Simulation summary

ωB97M-V/SMD//B3LYP-D4 predicts that the second transition state in the aqueous cleavage of the Si-Ge bond of SiHF2-GeH3 (a cluster model of SiGe) by F⁻ (3 further explicit waters, etchant at 1 mol/L, associative path; at this point: Si-O forms) has a Si(central)–Ge(leaving) Wiberg index of 0.83, a central Si atomic charge (IAO) of 1.43 e, a partial charge on the leaving germanium from intrinsic atomic orbital analysis of 0.06 e and a WBI(Si–O, forming) of 0.16.
ωB97M-V/SMD//B3LYP-D4 predicts that the first transition state (TS1) in the aqueous reaction of F⁻ with SiH(GeH3)2-GeH3 (SiGe model cluster, Si-Ge scission) (3 further explicit waters, etchant at 1 mol/L, associative path; at this point: Si-F forms) has a Si(central)–Ge(leaving) Wiberg index of 0.97, a central Si atomic charge (IAO) of 0.33 e, a partial charge on the leaving germanium from intrinsic atomic orbital analysis of 0.22 e and a WBI(Si–F, forming) of 0.16.